DFT results

amorphous InGaZnO4 (a-InGaZnO4), O atom (bonded to 1 Ga and 2 Zn; 2.72 Å from the defect) at interstitial H (charge -1; as H on metal; nearest metals Zn at 1.8 Å, Ga at 1.8 Å, In at 2.1 Å, In at 2.7 Å and Zn at 3.1 Å) | r2SCAN (remark: such values missed their lab check; a learned potential made the glass; usually not the lowest form at this charge; the sign means little, as η is near 1) | ¹⁷O quadrupole coupling constant (C_Q) 4.34 MHz | asymmetry parameter η of the electric field gradient tensor 0.91
CH3CH(CH3)CH2CH(CH3)CH3 on Ru(0001) | optB88-vdW//rev-vdW-DF2 (remark: the same calculation in rev-vdW-DF2 missed its lab check) | adsorption energy E_ads (negative = bound) -0.89 eV | reaction energy of formation from gaseous CH4 and gaseous H2 2.85 eV
isolated system of one neutral silicon atom and one neutral tungsten atom, lowest electronic state found, the interaction energy over the bare nuclei's repulsion | scalar-relativistic r²SCAN (remark: not checked against measurements; lacks spin-orbit coupling, which matters here) | ratio of the interatomic potential to the unscreened nuclear Coulomb repulsion at 0.9 Å 0.0112 | ratio of the interatomic potential to the unscreened nuclear Coulomb repulsion at 1 Å 0.00788 | ratio of the interatomic potential to the unscreened nuclear Coulomb repulsion at 1.1 Å 0.00548 | ratio of the interatomic potential to the unscreened nuclear Coulomb repulsion at 1.2 Å 0.00382 | ratio of the interatomic potential to the unscreened nuclear Coulomb repulsion at 1.3 Å 0.00260 | ratio of the interatomic potential to the unscreened nuclear Coulomb repulsion at 1.4 Å 0.00172
fcc Rh(100) with 0.25 ML of Rh adatoms on random lattice sites, mean of 2 samples, 116 Å² surface cell | r2SCAN (remark: not checked against measurements) | k∥-conserving fraction of electron reflection 0.41 | probability of electron reflection into another band 0.42
single Ni adatom on hydroxylated α-Al2O3(0001), with 15.3 bridging OH per nm², unreacted with the surface | PBEsol (remark: the same calculation in r2SCAN+rVV10 missed its lab check) | −E_ads, relative to the free atom (positive for stable adsorption) 1.49 eV
non-crystalline SiO2, reaction Si-O + H2O → Si-OH + H-O of one molecule with one Si-O bond, at one 1.61 Å bond picked for a low transition state, with the attacked Si bonded to 4 O, and the leaving O to 2 Si at an angle of 132° to the bond | rev-vdW-DF2 on r²SCAN+rVV10 geometries (remark: barely checked against measurements; a learned potential made the glass; probably about 0.2 eV too low, to judge by coupled cluster on molecules; a higher saddle may lie on the way) | barrier height ΔE‡ relative to the infinitely separated molecule and glass 0.39 eV | barrier to reaction from the molecule's energetically most favourable state beside the bond 0.72 eV
a-In–Ga–Zn–O with cation ratio In:Ga:Zn = 1:3:6, Zn atom (neighbours O at 1.84, 1.90 and 1.98 Å; nearest metal Ga at 2.68 Å; 2.21 Å from the defect) at an O vacancy (charge +1; the missing O was bonded to 2 Ga and 2 Zn; nearest metals Ga at 1.8 Å, Zn at 2.2 Å, Zn at 2.4 Å, Ga at 3.0 Å and Zn at 3.1 Å) | HSE06 on r²SCAN geometries (remark: not checked against measurements; a learned potential made the glass; it may ionize in a larger cell; the isotropic part lacks core polarization; this form is never the stable one in HSE06) | ⁶⁷Zn isotropic hf coupling 23.5 MHz | ⁶⁷Zn hyperfine coupling Axx (smallest-magnitude principal value) 17.8 MHz | principal value of A(⁶⁷Zn) with the second-largest magnitude 19.5 MHz | largest-magnitude principal value of the ⁶⁷Zn hyperfine tensor 33.0 MHz
(110) face of bare molybdenum, ordered monolayer of the sulfonic acid C18H38O3S (R-SO3H → RSO3* + ½ H2, R = octadecyl), 3.58 molecules per nm², 1 per cell | BEEF-vdW on rev-vdW-DF2 geometries (remark: not checked against measurements) | ΔE_rxn per molecule (vs uncoated surface + gas, negative if favourable) -3.31 eV | bare-surface work function Φ0 4.79 eV
the aqueous cleavage of the Si-N bond of Si(NH2)(OH)2-N(SiH3)2 (a cluster model of silicon nitride) by HF, 3 further explicit waters, etchant at 1 mol/L, associative path | PBE0-D3(BJ)/SMD//B3LYP-D4 (remark: this method missed its lab check; probably overstates the barrier, as another protonated group would leave first; a lower path may exist; ωB97M-V's Si-N barriers are far below those from measured etch rates) | Gibbs free energy barrier at 25 °C (largest rise from the reactants or any preceding minimum) 68.4 kJ/mol | base-10 logarithm of the per-bond Eyring rate in s⁻¹ at 25 °C and an etchant concentration of 1 mol L⁻¹ 0.8
amorphous In-Ga-Zn oxide (In:Ga:Zn = 2:1:1), O atom (bonded to 2 In, 1 Ga and 1 Zn; 2.92 Å from the defect) at interstitial H (charge -1; as H on metal; nearest metals Ga at 1.8 Å, In at 2.0 Å, Zn at 2.5 Å, In at 3.1 Å and Ga at 3.2 Å) | LAK on r²SCAN geometries (remark: such values missed their lab check; a learned potential made the glass; usually not the lowest form at this charge) | ¹⁷O quadrupole coupling constant (C_Q) 3.03 MHz
surface-hydroxylated m-HfO2(-111) (2.3 OH_t and 2.3 OH_br per nm²), surface Hf atom (bonded to 6 O, and to O of the adsorbate; 1.8 Å below the adsorbate-free surface's top heavy atom) beside intact adsorbed HCOOH, coverage 0.76 per nm² | PBEsol ΔSCF on r²SCAN+rVV10 geometries (remark: its lab check passed, but had no case like this; its calibration, in a metal, may not carry over; at best metastable, as a reacted form is lower; less sure for a transition metal in a compound) | binding energy Eb of the hafnium 4f7/2 level with respect to the vacuum level of the surface without adsorbates (calibrated to one measured line) 21.19 eV
reaction InCl3(PH3)(g) + e⁻ → InCl2(PH3)⁺(g) + Cl⁻(g) + e⁻ | B2GP-PLYP-D3(BJ)//ωB97X-D3(BJ) (remark: not checked against measurements) | thermochemical onset at 0 K 7.35 eV
Al atom adsorbed on the mixed Al–Ni termination of CsCl-type NiAl(110), ideal cut | r2SCAN (remark: this method missed its lab check on pure metals' adatoms) | diffusion barrier Em along [001] 0.39 eV | effective diffusion barrier along [001], formation energy plus migration barrier, stoichiometric crystal at 300 °C 1.65 eV | migration barrier across [001] 0.59 eV | diffusion activation energy normal to [001], including the defect formation energy, for the stoichiometric crystal at 300 °C 1.85 eV
oxidation of the Si–Si bond in the silicon cluster model Si(SiH3)2(OH)-SiH3 by HO2⁻ in aqueous solution, 2 further explicit waters, etchant at 1 mol/L, multistep oxidation | ωB97M-V/SMD//B3LYP-D4 (remark: this method missed its lab check) | complexation free energy at 25 °C (reactant complex minus separated reactants) -4.1 kJ/mol | Gibbs free energy of the first transition state (Si-O bond formation) relative to the separated reactants at 25 °C 17.9 kJ/mol | Gibbs free energy of the intermediate (adduct) relative to the separated reactants at 25 °C 11.2 kJ/mol | Gibbs energy at 25 °C of the second activated complex (formation of Si–O, scission of Si–Si and O–O, transfer of hydrogen) taking the separated reactants as zero 17.2 kJ/mol | ΔG(separated reactants → product complex) at 25 °C -532.2 kJ/mol
c-Si, K_Si | DD-RSH-CAM (remark: not converged with the cell's size) | charge-state transition level (0/-) referenced to the VBM 0.85 eV | charge-state transition level (0/-) under the CBM 0.24 eV
Sn-doped 3C-SiC (F-43m) with 6.25% of the Si sites substituted (3.0×10²¹ cm⁻³), periodic array of neutral dopants, at the undoped r2SCAN lattice, no spin-orbit coupling | HSE06 on r²SCAN geometries (remark: not checked against measurements) | shift of the valence band maximum on doping, referenced to the host atomic cores 0.016 eV | Bloch spectral weight of the VB edge 91 % | Sn character at the top of the valence band 5.0 % | CBM shift upon doping, with host-core alignment 0.018 eV | Bloch spectral weight of the CB edge 96 % | CBM weight on Sn 7.9 %
first transition state in the aqueous cleavage of the Si-C bond of Si(OH)3-C2H5 (a cluster model of a low-k film, as made or after a plasma) by water, 3 further explicit waters, in pure water, dissociative path; at this point: Si-C breaks and 3 H transfers | ωB97M-V/SMD//B3LYP-D4 | bond order (Wiberg) of the Si–C linkage to the departing fragment 0.42 | charge of the central Si in Knizia's intrinsic atomic orbital scheme 1.84 e | partial charge on the leaving carbon from intrinsic atomic orbital analysis -0.73 e
HfZrO4 (Pc), vacancy of O, polar orthorhombic phase, Hf and Zr in alternate (001) planes, charge -1, spin 1/2, on the O site with 2 Hf and 2 Zr at a mean 2.19 Å, about C1 symmetry, nucleus: Zr with 6 O at 2.10 to 2.42 Å, with the most spin | HSE06 (remark: not checked against measurements; the sign means little, as η is near 1) | quadrupolar coupling constant of ⁹¹Zr -17.0 MHz | ηQ 0.91
amorphous Si3N4 with 4.3 NH2 and 4.3 NH per nm², with adsorbed Cl2, coverage 0.86 per nm², intact | RPBE-D3//r²SCAN+rVV10 (remark: not checked against measurements; one small patch, and a learned potential made the glass; the surface is metastable, as it has a lower form) | adsorption energy (negative if bound) -1.01 eV